First-principles data

r2SCAN gives Cu4Ca3Si2(010) (C2/m, No. 12) (film thickness 4.0 Å) a mean distance to the nearest neighbour of 2.473 Å, a distance between the film's outermost nuclei of 2.589 Å and a shortest distance between two atoms of 2.326 Å.
r2SCAN predicts that CaBaSi(010) (Pnma, No. 62) (film thickness 10.0 Å) has a mean distance to the nearest neighbour of 3.053 Å, a distance between the film's outermost nuclei of 7.845 Å and a shortest distance between two atoms of 2.885 Å.
r2SCAN predicts that AgAu4Mn(110) (P4/mmm, No. 123) (film thickness 9.5 Å) (remark: not the ground state) has a mean distance to the nearest neighbour of 2.813 Å, a distance between the film's outermost nuclei of 7.397 Å and a shortest distance between two atoms of 2.783 Å.
r2SCAN gives In2AuPd8(001) (C2/m, No. 12) (film thickness 6.0 Å) a mean distance to the nearest neighbour of 2.712 Å, a distance between the film's outermost nuclei of 5.213 Å and a shortest distance between two atoms of 2.671 Å.